Simulation summary

- tetragonal Ti4NiAg in P4/mmm, no. 123, at the lattice parameters of Ti4NiCu: EAM (force field) (remark: doubtful: it relaxed to a cell whose proportions differ from the given one's by over 8%; without LO-TO splitting) maximum zone-center phonon frequency (no LO-TO splitting) 311 cm^-1
- β-aluminium titanate in Cmcm, no. 63, (100) biaxial strain, ε = -0.75%: DFT-r2SCAN (remark: without LO-TO splitting) maximum zone-center phonon frequency (no LO-TO splitting) 909 cm^-1
- Ti2TaSb in P4/mmm: PET-OMAD-S (machine-learned potential) (remark: without LO-TO splitting) maximum zone-center phonon frequency (no LO-TO splitting) 232 cm^-1
- rhombohedral MgHg2ZnS4 in R3m, no. 160: DFT-r2SCAN (remark: without LO-TO splitting) maximum zone-center phonon frequency (no LO-TO splitting) 371 cm^-1
- Ca2Mg2AsS2Cl in Imm2: DFT-r2SCAN (remark: without LO-TO splitting) maximum zone-center phonon frequency (no LO-TO splitting) 313 cm^-1
- SrAuSn2Si in I4mm: rev-vdW-DF2 (remark: without LO-TO splitting) maximum zone-center phonon frequency (no LO-TO splitting) 325 cm^-1
- trigonal Ca3SrNb2O9 in P-3m1, no. 164: DFT-PBEsol (remark: without LO-TO splitting) maximum zone-center phonon frequency (no LO-TO splitting) 872 cm^-1
- orthorhombic WCuAl in Imma, no. 74: DFT-PBEsol (remark: without LO-TO splitting) maximum zone-center phonon frequency (no LO-TO splitting) 560 cm^-1